First-principles data

According to r2SCAN, CsMg4P3 (space group P4/mmm) has a ρ of 2.66 g cm⁻³ and an E_coh of 3.02 eV per atom.
According to r2SCAN, 4H-gallium(III) antimonide has a ρ of 5.52 g cm⁻³, an E_hull (compound itself excluded from the hull) of 5 meV/atom and an E_coh of 2.92 eV per atom. Experiment gives GaSb (zinc blende, F-43m) a cohesive energy of 580 kJ/mol. Experiment gives GaSb (zincblende, F-43m) a density of 5.6 g/cm³ (300 K).
At the r2SCAN level, Ni3BeSi2 (space group P2_12_12_1) shows a ρ of 6.46 g cm⁻³, an E_hull (compound itself excluded from the hull) of -17 meV/atom, an E_coh of 5.04 eV per atom and a DOS at EF of 0.33 per eV per atom.
At the r²SCAN+rVV10 level, Si3Se2S4 (space group Ibam) shows a ρ of 2.68 g cm⁻³, an E_hull (compound itself excluded from the hull) of 17 meV/atom and an E_coh of 4.21 eV per atom.
According to r2SCAN, BaHfS3 (space group Pnma) has a ρ of 5.60 g cm⁻³, an E_hull (compound itself excluded from the hull) of -20 meV/atom and an E_coh of 5.60 eV per atom.
At the r2SCAN level, SrTi3O7 (space group C2/c) shows a ρ of 4.40 g cm⁻³ and an E_coh of 6.60 eV per atom.
At the r²SCAN+rVV10 level, GdBi8Ge7SbTe19 (space group Cm) shows a ρ of 7.10 g cm⁻³, an E_hull (compound itself excluded from the hull) of 59 meV/atom and an E_coh of 3.11 eV per atom.
According to r2SCAN, Pd5B2 (space group P-3m1) has a ρ of 10.26 g cm⁻³, an E_hull (compound itself excluded from the hull) of 154 meV/atom, an E_coh of 4.80 eV per atom and a DOS at EF of 0.63 per eV per atom. Experimentally, Pd5B2 (C2/c) has a density of 10.684 g/cm³ (X-ray).
At the r2SCAN level, Ni9Pt2Sb (space group P-3m1) shows a ρ of 11.87 g cm⁻³, an E_hull (compound itself excluded from the hull) of 37 meV/atom, an E_coh of 4.70 eV per atom and a DOS at EF of 0.94 per eV per atom.
At the r2SCAN level, La2Pa2TiN5 (space group Immm) shows a ρ of 9.14 g cm⁻³, an E_hull (compound itself excluded from the hull) of 190 meV/atom, an E_coh of 6.53 eV per atom and a DOS at EF of 0.62 per eV per atom.
At the r2SCAN level, Ti3Ta2Re4Pd (space group P4/mmm) shows a ρ of 14.46 g cm⁻³, an E_hull (compound itself excluded from the hull) of 35 meV/atom, an E_coh of 6.93 eV per atom and a DOS at EF of 0.38 per eV per atom.
At the r2SCAN level, CsGdO2 (space group P6_3/mmc) shows a ρ of 7.01 g cm⁻³, an E_hull (compound itself excluded from the hull) of -50 meV/atom and an E_coh of 5.41 eV per atom.
According to r²SCAN+U, Ni(BF4)F (space group C2/c) has a ρ of 3.25 g cm⁻³ and an E_hull (compound itself excluded from the hull) of -7 meV/atom.
At the r²SCAN+rVV10 level, Cu2BeGeS4 (space group I-42m) shows a ρ of 4.12 g cm⁻³, an E_hull (compound itself excluded from the hull) of 24 meV/atom and an E_coh of 4.17 eV per atom.
At the r2SCAN level, MoSn15Ge16Si31N (space group P1) shows a ρ of 4.32 g cm⁻³, an E_hull (compound itself excluded from the hull) of 207 meV/atom and an E_coh of 4.01 eV per atom.
At the r2SCAN level, Li2MgO2 (space group P-3m1) shows a ρ of 2.77 g cm⁻³, an E_hull (compound itself excluded from the hull) of 31 meV/atom and an E_coh of 4.45 eV per atom.